- Ag2CdGeO4 (space group I-4, #82): r2SCAN interband contribution to ε2 at 3 eV 2.0, interband contribution to ε2 at 5 eV 2.8
- La2AgIn (space group Pmm2): r2SCAN interband contribution to ε2 at 3 eV 11, interband contribution to ε2 at 5 eV 6.9
- Ti2CrPtN (space group P4/mmm, #123): r2SCAN interband contribution to ε2 at 0.5 eV 32, interband contribution to ε2 at 0.75 eV 24, interband contribution to ε2 at 1 eV 30, interband contribution to ε2 at 1.25 eV 27, interband contribution to ε2 at 1.5 eV 22, interband contribution to ε2 at 2 eV 20
- Sc6Sb5Se (space group C2/m, #12): r2SCAN interband contribution to ε2 at 0.5 eV 3.7, interband contribution to ε2 at 0.75 eV 7.6, interband contribution to ε2 at 1 eV 11, interband contribution to ε2 at 1.25 eV 11, interband contribution to ε2 at 1.5 eV 12, interband contribution to ε2 at 2 eV 14
- SmMgTl (space group P-62m, #189): r2SCAN interband contribution to ε2 at 3 eV 13, interband contribution to ε2 at 5 eV 7.4
- Nb3Si2 (space group P4/mbm): r2SCAN interband contribution to ε2 at 0.5 eV 62, interband contribution to ε2 at 0.75 eV 41, interband contribution to ε2 at 1 eV 40, interband contribution to ε2 at 1.25 eV 30, interband contribution to ε2 at 1.5 eV 29, interband contribution to ε2 at 2 eV 21
- Sr2AgGa2 (space group C2/m): r2SCAN interband contribution to ε2 at 0.5 eV 56, interband contribution to ε2 at 0.75 eV 41, interband contribution to ε2 at 1 eV 29, interband contribution to ε2 at 1.25 eV 20, interband contribution to ε2 at 1.5 eV 21, interband contribution to ε2 at 2 eV 14
- Au6GaSb2 (space group C2/m, #12): r2SCAN interband contribution to ε2 at 0.5 eV 116, interband contribution to ε2 at 0.75 eV 78, interband contribution to ε2 at 1 eV 53, interband contribution to ε2 at 1.25 eV 42, interband contribution to ε2 at 1.5 eV 40, interband contribution to ε2 at 2 eV 24
- CrMnAl4 (space group P4/mmm): r2SCAN interband contribution to ε2 at 0.5 eV 17, interband contribution to ε2 at 0.75 eV 17, interband contribution to ε2 at 1 eV 20, interband contribution to ε2 at 1.25 eV 22, interband contribution to ε2 at 1.5 eV 20, interband contribution to ε2 at 2 eV 18
- Mg4ScNb3N8 (space group R-3m): r2SCAN interband contribution to ε2 at 0.5 eV 4.2, interband contribution to ε2 at 0.75 eV 4.8, interband contribution to ε2 at 1 eV 3.3, interband contribution to ε2 at 1.25 eV 1.2, interband contribution to ε2 at 1.5 eV 0.40, interband contribution to ε2 at 2 eV 0.20
- TiVMoZn (space group P4mm, #99): r2SCAN interband contribution to ε2 at 3 eV 20, interband contribution to ε2 at 5 eV 10
- Mg4RhIrGe2 (space group P-6m2): r2SCAN interband contribution to ε2 at 3 eV 9.4, interband contribution to ε2 at 5 eV 7.9
- NbNi6Zn5 (space group P2/m): r2SCAN interband contribution to ε2 at 3 eV 15, interband contribution to ε2 at 5 eV 8.3
- Ca3ZnSc3S8 (space group R-3m, #166): r2SCAN interband contribution to ε2 at 3 eV 1.7, interband contribution to ε2 at 5 eV 5.7
- Sc3Hf4Zr (space group Pmm2, #25): r2SCAN interband contribution to ε2 at 0.5 eV 65, interband contribution to ε2 at 0.75 eV 35, interband contribution to ε2 at 1 eV 26, interband contribution to ε2 at 1.25 eV 20, interband contribution to ε2 at 1.5 eV 19, interband contribution to ε2 at 2 eV 21
- Mg2Co5AlB2 (space group P4/mbm, #127): r2SCAN interband contribution to ε2 at 0.5 eV 61, interband contribution to ε2 at 0.75 eV 24, interband contribution to ε2 at 1 eV 23, interband contribution to ε2 at 1.25 eV 20, interband contribution to ε2 at 1.5 eV 20, interband contribution to ε2 at 2 eV 15
- Ba2IrSi (space group P-3m1, #164): r2SCAN interband contribution to ε2 at 0.5 eV 4.1, interband contribution to ε2 at 0.75 eV 0.92, interband contribution to ε2 at 1 eV 2.8, interband contribution to ε2 at 1.25 eV 13, interband contribution to ε2 at 1.5 eV 14, interband contribution to ε2 at 2 eV 13
- Ba2AuGa3 (space group Fmmm, #69): r2SCAN interband contribution to ε2 at 3 eV 8.3, interband contribution to ε2 at 5 eV 6.3
- Hf2TiNi2 (space group P4/mbm): r2SCAN interband contribution to ε2 at 0.5 eV 85, interband contribution to ε2 at 0.75 eV 69, interband contribution to ε2 at 1 eV 59, interband contribution to ε2 at 1.25 eV 45, interband contribution to ε2 at 1.5 eV 27, interband contribution to ε2 at 2 eV 17
- V6IrGa (space group Pm-3, #200): r2SCAN interband contribution to ε2 at 0.5 eV 105, interband contribution to ε2 at 0.75 eV 63, interband contribution to ε2 at 1 eV 62, interband contribution to ε2 at 1.25 eV 60, interband contribution to ε2 at 1.5 eV 44, interband contribution to ε2 at 2 eV 31
- Fe3Rh4Ge (space group P4/mmm, #123): r2SCAN interband contribution to ε2 at 0.5 eV 23, interband contribution to ε2 at 0.75 eV 34, interband contribution to ε2 at 1 eV 35, interband contribution to ε2 at 1.25 eV 46, interband contribution to ε2 at 1.5 eV 46, interband contribution to ε2 at 2 eV 35
- Sc6Ge2SiS3 (space group C2/m, #12): r2SCAN interband contribution to ε2 at 3 eV 9.3, interband contribution to ε2 at 5 eV 7.0
- InSn2Se4 (space group I-42d): r2SCAN+rVV10 interband contribution to ε2 at 0.5 eV 2.7, interband contribution to ε2 at 0.75 eV 1.5, interband contribution to ε2 at 1 eV 1.4, interband contribution to ε2 at 1.25 eV 2.2, interband contribution to ε2 at 1.5 eV 7.3, interband contribution to ε2 at 2 eV 11
- Sc2Rh4Ir2B (space group I4/mmm, #139): r2SCAN interband contribution to ε2 at 3 eV 17, interband contribution to ε2 at 5 eV 8.0